DFT results

CuHo₂B₄O₁₀ (P2₁/c, No. 14) was studied in r2SCAN+U, where its mean Bader basin volume (Ho) equals 12.5 Å³, its mean Bader basin volume (Cu) equals 8.9 Å³, its mean Bader basin volume (B) equals 1.2 Å³ and its mean Bader basin volume (O) equals 11.4 Å³.